First-principles data

compound	symmetry	method	result
Ru2MgB2	P4/mbm	r2SCAN meta-GGA	smallest boron–boron separation d_min 2.03 Å; NN Ru–B separation 2.23 Å; NN Mg–B separation 2.43 Å
Sn3Pt2PdY3	P-62m	r2SCAN meta-GGA	NN Pd–Sn separation 2.78 Å; NN Pt–Sn separation 2.82 Å; NN Y–Pt separation 3.03 Å
monoclinic Pr2SiO4Te	-	r2SCAN meta-GGA	NN Si–O separation 1.61 Å; NN Pr–O separation 2.41 Å; NN Pr–Te separation 3.21 Å
ZnNi2Si	Fm-3m	r2SCAN meta-GGA	NN Ni–Si separation 2.44 Å; NN Ni–Zn separation 2.44 Å
Pb3Po2Br2	C2/m	r2SCAN+rVV10	NN Pb–Br separation 3.02 Å; NN Pb–Po separation 3.18 Å
HgIn2Ga2Cl6	P-1	r2SCAN+rVV10	NN Ga–Cl separation 2.22 Å; NN In–Cl separation 3.05 Å; NN Hg–In separation 3.20 Å
Sc4GeAs2P	P2/m	r2SCAN meta-GGA	NN Sc–P separation 2.69 Å; NN Sc–As separation 2.70 Å; NN Sc–Ge separation 2.74 Å
Ba3Si4	Immm	r2SCAN meta-GGA	smallest silicon–silicon separation d_min 2.42 Å; NN Ba–Si separation 3.42 Å